Calculated properties

r2SCAN+D3(BJ)-ATM gives Tl2Ti2O7 in C2/m, #12 a formation energy of -2.13 eV/atom.

PET-OMat-S (machine-learned potential) predicts that V3Mo3Sb2 in R32, #155 has an elastic constant C44 of 100.0 GPa, a Poisson's ratio (Hill average) of 0.288, a longitudinal speed of sound in a polycrystal of 5.975 km/s, a transverse speed of sound in a polycrystal of 3.263 km/s and an elastic Debye temperature of 431.8 K.

MGGAC predicts that Al6N4PAs in P3m1, #156 (on the lattice of Ga6N4PAs) has a density of states within about 0.4 eV of the Fermi level of 0.042 states/eV per atom.

DFT-LDA predicts that Sn3SiO8 in P3 (remark: doubtful: it includes the strain energy of another functional's geometry) has an energy of mixing from SiO2 and SnO2 in the P6322 structure of 6.814 meV/atom.

PET-OMat-S (machine-learned potential) predicts that MoTi2Al in Fm-3m, #225 (remark: without LO-TO splitting) has a highest zone-center phonon of 330 cm-1.

GGA-PBEsol gives Ga2SeTe2 in Imm2, #44 (+1% biaxial strain in the (001) plane) a lowest optical phonon at the zone centre (negative if imaginary) of 44.82 cm⁻¹.

OFR2 gives AgGeSiP3 in Cm, #8 a formation energy of -0.06 eV/atom.

DFT-LDA predicts that delta′-dititanium nitride (-3% biaxial strain in the (100) plane) has a calculated band gap of 0.00 eV.

vdW-DF2 predicts that Zr2N2Se in P-3m1, #164 has a calculated band gap of 0.40 eV.

SevenNet-0 (machine-learned potential) gives Y6CN2O3 in C2/m, #12 a volume of 14.8 Å³/atom.

rev-vdW-DF2 predicts that zirconium(IV) telluride in R-3m, #166 has a volume of 31.0 Å³/atom.

rSCAN predicts that WSi3C4 in Amm2, #38 (-3% biaxial strain in the (001) plane) has a calculated band gap of 0.00 eV.